With r2SCAN meta-GGA, we obtain for an In dopant on a Cd site neighboring an Ag dopant on a Cd site in cadmium telluride (charge 0) (remark: such values missed their lab check, which had only other elements) an initial-state ΔBE(Te 3d) vs. defect-free crystal (single atom at r = 1.6 Å from defect center) of 0.16 eV, an initial-state EB(defective) − EB(pristine) for Te 3d, averaged over 2 atoms 3.6 Å from the defect center of -0.25 eV, an initial-state EB(defective) − EB(pristine) for Te 3d, averaged over 2 atoms 3.7 Å from the defect center of 0.33 eV, an initial-state EB(defective) − EB(pristine) for Cd 3d, averaged over 4 atoms 4.0 Å from the defect center of 0.00 eV, an initial-state ΔBE(Te 3d) vs. defect-free crystal (single atom at r = 4.8 Å from defect center) of -0.28 eV and an initial-state ΔBE(Te 3d) vs. defect-free crystal (single atom at r = 4.9 Å from defect center) of 0.36 eV.